Simulation summary

B2 TiRu by r²SCAN => DOS near E_F (about ±0.2 eV) 0.238 states/eV per atom, Fermi-surface average of v_F 6.663 10⁵ m/s
NbRuCuAl [Pmmm] by LAK (remark: doubtful: it includes the strain energy of another functional's geometry) => E_form -0.27 eV per atom
Cu3Sn [P-6m2] by PBE => DOS near E_F (about ±0.2 eV) 0.402 states/eV per atom, Fermi-surface average of v_F 7.689 10⁵ m/s
Hg2SSe [P3m1] by r²SCAN (remark: without LO-TO splitting) => top zone-centre optical mode 267 1/cm
Mg2ScGa3O8 [Cm], biaxially strained by +0.75% in the (001) plane by PBE => m_e* 0.30 m0
Ru2Co2NiSi10 [Cm], biaxially strained by +3% in the (001) plane by MACE-MPA-0 (machine-learned potential) => volume 14.1 Å³/atom
GeBiGaTe4 [R3m], +1% biaxial strain in the (0001) plane by rev-vdW-DF2 => volume 29.8 Å³/atom
GaInSb2 [P3m1], +2% biaxial strain in the (0001) plane, other dimensions held by PET-OMat-S (machine-learned potential) => energy difference ΔE with respect to the unstrained lattice 7.809 meV per atom, ⟨σ_∥⟩ (tension positive) 1.751 GPa